r²SCAN on r²SCAN+rVV10 geometries run on bare monoclinic-phase HfO2 (-111) substrate, Hf atom (in C9H24HfN3; bonded to 3 N, and to 3 O of the surface) of the adsorbed product of the step Hf(NEtMe)4 → Hf(NEtMe)3* + NEtMe*, coverage 0.76 × 10¹⁴ cm⁻² (remark: the product may have lower forms) finished: ground-state partial charge on Hf from Bader analysis = 2.46 e, Bader charge on core-ionised Hf, counting the hole's positive charge = 2.49 e, change in adsorbate Bader electron population from the ground state to the core-hole state (overestimates electron transfer) = 0.40
DD-RSH-CAM run on 2H-MoSe2 in P63/mmc, #194, Mg at the Mo position finished: highest stable defect charge state = 0.00 e, lowest stable charge state = -2 e
PBEsol run on TiSi2 in Fddd, #70, Zn at the Ti position, a < b < c axis setting (remark: not checked against measurements) finished: formation energy above that of the most favorable Zn site, at the Ti-rich extreme where the formation energy of a native defect falls to zero = 3.28 eV, formation energy above that of the most favorable Zn site, at the Si-rich extreme where the formation energy of a native defect falls to zero = 0.00 eV, E_f − E_f,min for Zn sites at mid-range chemical potentials = 0.63 eV
HSE06 at r²SCAN's lattice run on 2H-AlN, B at the Al position complexed with a H interstitial defect, charge -1, Cs symmetry, local vibrational mode: the 3rd highest of 5, a bend or wag of H across its bond to B finished: harmonic vibrational wavenumber = 1470 cm⁻¹
HSE06 on r²SCAN+rVV10 geometries run on GaN (wurtzite), Sc content 33.3% of cation sites, 0% biaxially strained (0001) film, disorder represented by a single Ga32Sc16N48 SQS, concerted polarization flip through the flat-layered hexagonal structure (remark: not checked against measurements) finished: activation barrier for ferroelectric switching = 329.1 meV per formula unit
r²SCAN run on interstitial Cu in amorphous MgAl2O4, q = +1, EF = Eg/2 above the VBM, average of the lowest-energy sites of all cells (remark: not checked against measurements; a learned potential made the glass) finished: E_sol (ref. bulk Cu) = 1.37 eV, solution energy (atomic Cu reference) = -2.53 eV
r²SCAN on r²SCAN+rVV10 geometries run on a-SiO2 (4.1 OH/nm²), surface O atom (bonded to Si, and to Si of the adsorbate; 0.4 Å below the adsorbate-free surface's top heavy atom) beside the adsorbed product of the step O-H* + SiMe3Cl → O-SiMe3* + HCl, coverage 0.69 × 10¹⁴ cm⁻² (remark: one small patch, and a learned potential made the glass; the surface is metastable, as it has a lower form; the product may have lower forms) finished: ground-state partial charge on O from Bader analysis = -1.63 e, Bader charge on core-ionised O, counting the hole's positive charge = -0.90 e
optB88-vdW//rev-vdW-DF2 run on the reaction cyclo[CCH2CH2CHCHCHCH2CH]* → cyclo[CCCH2CH2CHCHCHCH2]* + H* on Al/Ir-terminated IrAl(110) (remark: not checked against measurements) finished: ΔEr (each adsorbed species calculated separately) = -0.65 eV
HSE06 run on α-quartz GeO2 in P3121, #152, Cu_i migration, path: the lowest for long-range travel along one line, charge +1 (remark: not checked against measurements) finished: lowest principal value of the elastic dipole difference, saddle point minus orientation-averaged ground state (positive = expansive) = -1.2 eV, intermediate principal component of the activation elastic dipole, saddle point minus orientation-averaged ground state (positive if it expands the crystal) = 0.0 eV, ΔP_max, largest principal elastic dipole of the transition state after subtracting the orientation-averaged ground-state dipole (positive for dilatation of the crystal) = 1.6 eV
r²SCAN+rVV10 run on hydroxylated monoclinic ZrO2(-111), with 4.5 bridging OH per nm², C atom (in CHO2; bonded to H and 2 O) of reacted HCOOH (split into CHO2 (on Zr) and H (on O)), coverage 0.75 per nm² (remark: other products may be lower) finished: bonded C–H distance = 1.10 Å, min. C-O bond distance = 1.24 Å, length of the longest carbon–oxygen bond = 1.27 Å, vertical position with respect to the top non-H surface atom prior to adsorption = 1.2 Å
r²SCAN run on amorphous mixed oxide of indium, gallium and zinc in the atomic proportions 2:1:1, In atom (bonded to 4 O and 1 H; to 5 O without the defect; 2.07 Å from the defect) at an O vacancy holding one H (charge -1; as H on metal; the missing O was bonded to 3 In and 1 Ga; nearest metals In at 1.8 Å, In at 2.4 Å, Ga at 2.6 Å, In at 3.5 Å and In at 3.6 Å) (remark: such values missed their lab check, which had only other elements; a learned potential made the glass; it may ionize in a larger cell; metals trap two of the electrons, and in HSE06 such forms are almost never as stable as charge +1; includes a lasting rearrangement of the glass; the sign means little, as η is near 1) finished: C_Q (e²qQ/h) of ¹¹⁵In = -309 MHz, EFG asymmetry parameter η = 0.91
ωB97M-V//ωB97X-D3(BJ) run on gaseous GaMe2(SMe), name: (methanethiolato)dimethylgallium finished: Ga 4p contribution to the orbital occupied by the extra electron at the optimized anion geometry = 44 %, Ga 4s contribution to the orbital occupied by the extra electron at the optimized anion geometry = 19 %, S 3p contribution to the orbital occupied by the extra electron at the optimized anion geometry = 9 %, C 2p contribution to the orbital occupied by the extra electron at the optimized anion geometry = 8 %, H 1s contribution to the orbital occupied by the extra electron at the optimized anion geometry = 6 %, added-electron orbital character not attributable to occupied free-atom shells (geometry-optimized anion) = 11 %
HSE06 on r²SCAN+rVV10 geometries run on 4-layer stack of BN in Ab Bc Ca Ab stacking, stacking order: bottom → top, anions: uppercase, applied field: D/ε0 out of plane, positive direction: up, geometry: fixed (remark: not checked against measurements) finished: electronic polarizability per area α⊥/ε_0 (from the slope of the potential step versus applied field) = 8.05 Å
rev-vdW-DF2 run on elementary step NbI5* + SiI3* → NbI4* + SiI4* on Si-terminated NbSi2(10-12) (remark: this method puts whole depositions too far uphill; the surface itself rearranges) finished: ΔEr (each adsorbed species calculated separately) = 0.24 eV
transition-state theory on optB88-vdW//r²SCAN+rVV10 run on amorphous Si3N4 surface with 4.3 NH2 nm⁻² and 4.3 NH nm⁻², MoCl5 adsorbed on a full inhibitor layer of acetic acid (bound by AcOH + NH2* → C2H3O2* + NH3; 4.3 per nm²), less one molecule per cell,, A = 1.16 nm² per cell (remark: not checked against measurements; one patch of a glass that a learned potential made; the slab has a lower form; with estimated vibrations) finished: Arrhenius desorption activation energy of the intact molecule at 400 °C = 1.36 eV, log10 of the molecular desorption rate constant in s⁻¹ at 250 °C = 6.0, log10 of the molecular desorption rate constant in s⁻¹ at 400 °C = 8.9, log10 of the molecular desorption rate constant in s⁻¹ at 550 °C = 10.8
r²SCAN run on V_OH defect (one H inside an O vacancy) in a-In-Ga-Zn-O with In:Ga:Zn = 2:1:3, Zn–H–In bridge in charge state 0, Zn–H 1.66 Å, H–In 1.79 Å, min. H···O separation 2.62 Å (remark: a learned potential made the glass) finished: H Bader charge = -0.42 e